Computed values

SrCdZnO3 (Cmcm, No. 63)
functional: r²SCAN
density: 5.48 g/cm³
energy above competing phases: 120 meV/atom
cohesive energy: 3.99 eV/atom

ZnAl3HfN5 (R3m, No. 160)
functional: r2SCAN+rVV10
density: 5.89 g/cm³
energy above competing phases: 87 meV/atom
cohesive energy: 5.77 eV/atom

Ba2CaBr6 (P-62m, No. 189)
functional: r2SCAN+rVV10
density: 4.77 g/cm³
energy above competing phases: 17 meV/atom

TiTaSe4 (P2/m, No. 10)
functional: r2SCAN+D4
density: 6.71 g/cm³
energy above competing phases: 3 meV/atom
states at Fermi level: 0.38 per eV per atom

RbAuTe (P6_3/mmc, No. 194)
functional: r2SCAN+rVV10
density: 6.92 g/cm³
energy above competing phases: -48 meV/atom
cohesive energy: 3.12 eV/atom
states at Fermi level: 0.02 per eV per atom

HgTeO4 (P2/c, No. 13)
functional: r2SCAN+rVV10
density: 7.83 g/cm³
energy above competing phases: 14 meV/atom
cohesive energy: 3.32 eV/atom

Rb2PbGeBr6 (Pc, No. 7)
functional: GGA-PBE
density: 3.99 g/cm³
energy above competing phases: 3 meV/atom
cohesive energy: 2.85 eV/atom

K3YF6 (Fm-3m, No. 225)
functional: r²SCAN
density: 2.67 g/cm³
energy above competing phases: 103 meV/atom
cohesive energy: 4.69 eV/atom

Y2O2IBr (R3m, No. 160)
functional: r2SCAN+rVV10
density: 5.22 g/cm³
energy above competing phases: 55 meV/atom
cohesive energy: 5.99 eV/atom

zinc blende CdSe
functional: r2SCAN+rVV10
density: 5.60 g/cm³
energy above competing phases: -376 meV/atom
cohesive energy: 2.74 eV/atom
measured: density 5.66 g/cm³ (zinc blende); CdSe (P63mc): cohesive energy 108.8 kcal/mol, or 2.359 eV per atom (atomization energy per formula unit)

Al(SH)S (Pm, No. 6)
functional: r2SCAN+D4
density: 1.96 g/cm³

NaBi2Cl3 (P6/mmm, No. 191)
functional: r²SCAN
density: 5.56 g/cm³
energy above competing phases: 253 meV/atom
cohesive energy: 2.56 eV/atom
states at Fermi level: 0.22 per eV per atom

CaAl2N2 (P63/mmc)
functional: r²SCAN
density: 3.16 g/cm³
cohesive energy: 4.92 eV/atom

Ag2(NO3)Cl (Pnma, No. 62)
functional: r²SCAN
density: 4.99 g/cm³
energy above competing phases: 1 meV/atom
cohesive energy: 3.30 eV/atom

CsCaLu(CN2)F4 (Pnma, No. 62)
functional: r²SCAN
density: 3.96 g/cm³
energy above competing phases: 73 meV/atom
cohesive energy: 5.50 eV/atom

LiPbAs (P63mc)
functional: r²SCAN
density: 5.36 g/cm³
energy above competing phases: 79 meV/atom
cohesive energy: 2.77 eV/atom

CaNi2Zn2 (I4/mmm, No. 139)
functional: r²SCAN
density: 5.93 g/cm³
cohesive energy: 3.05 eV/atom
states at Fermi level: 0.429 per eV per atom

LuSe2S (Cmcm)
functional: r²SCAN
density: 6.98 g/cm³
energy above competing phases: 48 meV/atom
cohesive energy: 4.43 eV/atom
states at Fermi level: 0.14 per eV per atom

MoTc2Si (Fm-3m, No. 225)
functional: GGA-PBE
density: 9.40 g/cm³
energy above competing phases: 23 meV/atom
cohesive energy: 6.43 eV/atom
states at Fermi level: 0.53 per eV per atom

TcN (F-43m, No. 216)
functional: r2SCAN+rVV10
density: 7.92 g/cm³
energy above competing phases: 172 meV/atom
cohesive energy: 5.76 eV/atom
states at Fermi level: 0.43 per eV per atom

Ga2SiO5 (P-1, No. 2)
functional: r²SCAN
density: 5.12 g/cm³
energy above competing phases: 25 meV/atom
cohesive energy: 5.48 eV/atom

laurite (RuS2)
functional: r²SCAN
density: 6.14 g/cm³
energy above competing phases: -413 meV/atom
cohesive energy: 4.77 eV/atom
measured: density 6.23 g/cm³ (pyrite), cohesive energy 4.87 eV per atom (heats of formation)

layered perovskite La2Ti2O7 (P2_1, No. 4)
functional: r²SCAN
density: 5.76 g/cm³
energy above competing phases: -27 meV/atom
cohesive energy: 7.01 eV/atom
measured: density 5.78 g/cm³ (monoclinic layered perovskite, theoretical density from unit cell)

Ti3N2H (C2/m, No. 12)
functional: r²SCAN
density: 5.07 g/cm³
energy above competing phases: 39 meV/atom
cohesive energy: 5.81 eV/atom
states at Fermi level: 0.53 per eV per atom